First-principles data

Crystal; System; Method; Remark; a_iso(²⁷Al) [MHz]; b(²⁷Al) = (A∥ − A_iso)/2 [MHz]
wurtzite AlN; Al-site Ir, charge -1, spin 3/2, about C3v symmetry, nucleus: Al with 4 N at 1.89 Å, 5.12 Å from the atom with the most spin; PBEsol on HSE06 geometries; the isotropic part lacks core polarization; 3.79; 0.40
alpha-Al2O3; Ca–Ge complex (Ca_Al–Ge_Al), charge +2, spin 1, about C1 symmetry, nucleus: Al with 6 O at 1.80 to 2.15 Å, 5.86 Å from the atom with the most spin; DD-PBE0 on HSE06 geometries; the isotropic part lacks core polarization; -13.8; 0.33